DFT results

Nb₂WO₈ in Cm by GGA-PBEsol -> lowest zone-center optical phonon frequency (negative if imaginary) -131.3 1/cm, average ε_∞ 5.676, long-wavelength refractive index n_∞ averaged over polarisation directions 2.382